Calculated properties

PtPd2Li (P4/mmm) by PBEsol+SOC -> DOS near E_F (about ±0.2 eV) 0.827 states/eV per atom, average band velocity magnitude at E_F 3.555 10⁵ m/s
HfTaB4 (Pmmm), using the HfZrB4 cell parameters by mBEEF -> DOS near E_F (about ±0.2 eV) 0.248 states/eV per atom